In the lab, Ga2S3 (Cc) shows a band gap of 3.2 eV. According to GW (G₀W₀@r2SCAN), monoclinic Ga2S3 (Cc) has a computed band-gap energy of 3.35 eV.

At the HSE06 hybrid DFT level, SrCuTeF (P4/nmm) shows a computed band-gap energy of 2.54 eV.

At the GW (G₀W₀@HSE06) level, GaAl$_{2}$P$_{3}$ (Cc) shows a computed band-gap energy of 2.74 eV.

According to GW (G₀W₀@HSE06), Sr$_{4}$SeS$_{3}$ (C2/m) has a computed band-gap energy of 4.42 eV.

According to HSE06 hybrid DFT, CaV$_{5}$O$_{7}$ (Cmcm) has a computed band-gap energy of 1.34 eV.

According to HSE06 hybrid DFT, BI$_{3}$ (P6$_{3}$/m) has a computed band-gap energy of 3.53 eV.

According to HSE06 with spin-orbit coupling, BaCu$_{3}$S$_{3}$ (Pm$\bar{3}$n) has a computed band-gap energy of 0.00 eV.

At the r2SCAN+U level, Fe$_{17}$O$_{18}$ (P$\bar{1}$) shows a computed band-gap energy of 1.42 eV.